Computed values

harmonic transition-state theory on optB88-vdW//rev-vdW-DF2 predicts that the reaction SiH2F* → SiHF* + H* on Mo(110) (remark: the same calculation in rev-vdW-DF2 missed its lab check on barriers) has a log10 of the forward rate constant in s⁻¹ at 200 °C of 11.3, a log10 of the forward rate constant in s⁻¹ at 300 °C of 11.5, a log10 of the forward rate constant in s⁻¹ at 400 °C of 11.7 and a log10 of the site-normalized backward rate constant in s⁻¹ at unit coverages, 300 °C of 8.4.
harmonic transition-state theory on rev-vdW-DF2 gives dissociation of adsorbed cyclo[C(C(C)(CH₂))CHCHC(CH₂)CHCH] into cyclo[C(C(C)(CH))CHCHC(CH₂)CHCH]* and H* on Ru(0001) (remark: this method missed its lab check on barriers) a log10 of the forward rate constant in s⁻¹ at 200 °C of 7.1, a log10 of the forward rate constant in s⁻¹ at 300 °C of 8.2, a log10 of the forward rate constant in s⁻¹ at 400 °C of 9.0 and a log10 of the site-normalized backward rate constant in s⁻¹ at unit coverages, 300 °C of 8.2.